Simulation summary

compound	space group	case	method	remark	result
Cu2ZnGaTe4	I-42m	neutral Cu-on-Zn antisite, 32-atom cell	r²SCAN	-	mean outward displacement of first-shell atoms from the defect site -0.078 Å; maximum host-atom displacement 0.078 Å
ordered In2SSe1.5Te0.5	-	neutral Se vacancy (site 2 of 3) in a sheet, 20-atom cell	r²SCAN	doubtful	valence band maximum below the vacuum level 6.24 eV
ordered Sn0.375Ge0.5625Si0.0625	#8	neutral interstitial Ge, 32-atom cell	LDA	-	electronic DOS in a window of about ±0.4 eV centered on the Fermi energy 0.271 states/eV per atom
ordered Zr0.75Ti0.25Se2	#166	nanosheet, 1 layer	r2SCAN+D3(BJ)	-	cleavage energy Ecl 0.33 J m-2
CrMn2Si (110)	#123	5.9 Å film	WC	doubtful	magnetic moment per atom 0.35 μ_B/atom
Ba2In6Sn	#164	-	GGA-PBEsol	-	electronic DOS in a window of about ±0.2 eV centered on the Fermi energy 0.546 states/eV per atom
Bi2GaZr6	#189	-	GGA-PBEsol	-	lowest zone-center optical phonon frequency (negative if imaginary) 79.33 1/cm
W	#223	substitutional Ni atom (12-fold site), 1 in 32	r²SCAN	-	energy of substitution 0.52 eV